Simulation summary

crystal & symmetry & case & experiment & method & remark & formation enthalpy [eV] \\
\hline
lithium disilicate (Li2Si2O5) & Ccc2, orthorhombic & neutral vacant oxygen site (3-fold site), 36-atom cell, chemical potentials of the pure elements & - & DFT (PBEsol) & - & 5.72 \\
SnGeO4 & Cmmm & neutral Ge vacancy, 24-atom cell, from the pure elements & - & DFT (PBEsol) & - & 11.64 \\
ordered Ge0.5Si0.5O2 & P2_1, monoclinic & neutral vacant oxygen site (site 1 of 4), 24-atom cell, chemical potentials of the pure elements & - & MACE-MPA-0 (machine-learned potential) & - & 5.66 \\
Ge3N4O2Si & P1, triclinic & neutral vacant oxygen site (next to 2 Ge), 30-atom cell, chemical potentials of the pure elements & - & DFT (PBE) & doubtful: it includes the strain energy of another functional's geometry & 3.05 \\
CGeSi4 & P3m1, trigonal & neutral vacant germanium site, 24-atom cell, chemical potentials of the pure elements & - & DFT (PBEsol) & - & 1.56 \\
AlB2P3 & Cmc2_1, orthorhombic & neutral phosphorus on the boron site, 72-atom cell, chemical potentials of the pure elements & - & SCAN & doubtful: it includes the strain energy of another functional's geometry & 3.08 \\
TaVN2 & P3 & neutral V vacancy (site 2 of 3), 36-atom cell, from the pure elements & - & TPSS & doubtful: it includes the strain energy of another functional's geometry & 5.20 \\
ordered Li3Sb0.5As0.5 & R-3m, rhombohedral & neutral vacant lithium site (next to 1 As, 4 Li and 3 Sb), 32-atom cell, chemical potentials of the pure elements & - & MACE-MPA-0 (machine-learned potential) & - & 0.62 \\
Ge2Si & C2/m, monoclinic & neutral vacant silicon site (next to 2 Ge and 2 Si), 36-atom supercell, Si-rich conditions & - & DFT (PBE) & - & 2.32 \\
Mo2S3Se3W & Cm, monoclinic & neutral copper in an interstitial position, 27-atom cell, chemical potentials of the pure elements & - & SevenNet-0+D3(BJ) (machine-learned potential) & - & 1.03 \\
ordered Mg0.5Zn0.5O & P-4m2, tetragonal & neutral vacant magnesium site, 64-atom cell, chemical potentials of the pure elements & - & SevenNet-0 (machine-learned potential) & - & 7.34 \\
C3HfNbTa & Imm2, orthorhombic & neutral vacant tantalum site, 30-atom cell, chemical potentials of the pure elements & - & DFT (r2SCAN) & - & 5.36 \\
AsGa2N & R3m, rhombohedral & neutral copper in an interstitial position, 28-atom cell, chemical potentials of the pure elements & - & DFT (PBE) & - & 1.18 \\
GeMgNSb & P3m1, trigonal & neutral germanium self-interstitial, 36-atom cell, chemical potentials of the pure elements & - & PET-OMAD-S (machine-learned potential) & - & 1.23 \\
Pb2ZrTiO6 & P4mm & neutral Pb vacancy (site 1 of 2), 30-atom cell, from the pure elements & - & DFT (r2SCAN) & doubtful: it includes the strain energy of another functional's geometry & 4.87 \\
AlGa3In4N8 & P3m1, trigonal & neutral vacant indium site (site 2 of 4), 48-atom cell, chemical potentials of the pure elements & - & MACE-MPA-0 (machine-learned potential) & - & 5.39 \\
dihafnium silicide (Hf2Si) & I4/mcm, tetragonal & neutral vacant hafnium site, 24-atom supercell, Si-rich conditions & - & MACE-MPA-0 (machine-learned potential) & - & 2.54 \\
ordered Ge1.5Si1.5N4 & P-6, hexagonal & neutral vacant nitrogen site (next to 2 Ge and 1 Si), 28-atom cell, chemical potentials of the pure elements & - & DFT (PBEsol) & doubtful: it includes the strain energy of another functional's geometry & 3.16 \\
cubic diamond (carbon) & - & neutral vacancy, 54-atom cell, chemical potentials of the pure elements & C (graphite, P63/mmc): vacancy formation energy = 7 eV (for C) & DFT (r2SCAN) & - & 6.44 \\
Mn3NiF8 & P2/m & neutral F vacancy (site 3 of 4), 24-atom cell, from the pure elements & - & DFT (PBEsol) & - & 4.78 \\
wulfenite (lead molybdate) & - & neutral molybdenum self-interstitial, 24-atom cell, chemical potentials of the pure elements & - & DFT (r2SCAN) & - & 2.31 \\
rock-salt PbSe & Fm-3m & neutral Pb-on-Se antisite, 32-atom cell, Pb-rich & - & SevenNet-0 (machine-learned potential) & - & 0.65 \\
Ge11Si & P1, triclinic & neutral vacant germanium site (site 2 of 11), 24-atom supercell, Si-rich conditions & - & PET-OMat-S (machine-learned potential) & - & 2.38 \\
Hf3S4Se2 & - & neutral sulfur on the selenium site (site 1 of 2) in a sheet, 27-atom cell, chemical potentials of the pure elements & - & MS2 & doubtful: it includes the strain energy of another functional's geometry & -0.45 \\
ordered Mg0.5Zn0.5Se & P3m1, trigonal & neutral vacant zinc site, 36-atom cell, chemical potentials of the pure elements & - & DFT (PBEsol) & doubtful: it includes the strain energy of another functional's geometry & 3.59 \\
Al4CuRu & P4/mmm, tetragonal & neutral aluminum self-interstitial, 24-atom cell, chemical potentials of the pure elements & - & MACE-MPA-0 (machine-learned potential) & - & 0.57 \\
AsBiGaIn & R3m, rhombohedral & neutral vacant gallium site, 28-atom cell, chemical potentials of the pure elements & - & MACE-MPA-0 (machine-learned potential) & - & 0.53 \\
InN6Sc2Y3 & Pmm2, orthorhombic & neutral indium on the yttrium site (site 3 of 3), 24-atom cell, chemical potentials of the pure elements & - & DFT (LDA) & doubtful: it includes the strain energy of another functional's geometry & 4.25 \\
PbSSeSn & R3m, rhombohedral & neutral lead on the sulfur site, 28-atom cell, chemical potentials of the pure elements & - & DFT (PBEsol) & doubtful & 2.50 \\
Ga4SSeTe2 & P3m1, trigonal & neutral vacant selenium site (site 1 of 2), 48-atom cell, chemical potentials of the pure elements & - & PBE+D3(BJ) & - & 3.08 \\
C6Si5Sn & P3m1, trigonal & neutral vacant carbon site (site 4 of 6), 48-atom cell, chemical potentials of the pure elements & - & DFT (PBEsol) & - & 3.60 \\
Ag3KSe2 & C2/m, monoclinic & neutral vacant selenium site (site 2 of 2), 36-atom cell, chemical potentials of the pure elements & - & DFT (PBE) & - & 1.50 \\